Calculated properties

* monoclinic Mg2GaSbN4 in Pc: r²SCAN computed E_gap 2.14 eV